Computed values

- N_O near the SiO2/GaN polar-face interfaces, SiO2/GaN interface #1 (Ga-polar, (0001)), 5.8 Å on the amorphous SiO2 side, bonded to 2 Si: HSE (remark: one site in one model; this method missed its lab check) trap energy E_T − E_V for the 0/-1 transition, with respect to the a-SiO2 valence band 3.72 eV, (0/-1) charge transition level below the CBM of amorphous SiO2 3.75 eV
- C interstitial near the interface of SiO2 on the (0001) and (000-1) faces of 4H-SiC, model 3, 0.6 Å into the amorphous SiO2 from interface 2, the C face, (000-1), of 4H-SiC against SiO2, bonded to 1 C + 1 O at charge +2, bonded to 1 C + 1 H + 2 Si at charge -2: HSE (remark: one site in one model; includes a wider rearrangement of the stack; the defect moves or rebonds away from this site; not converged with the cell's size; this method missed its lab check) trap energy E_T − E_V for the +1/0 transition, with respect to the a-SiO2 valence band 3.48 eV, (+1/0) charge transition level below the CBM of amorphous SiO2 4.00 eV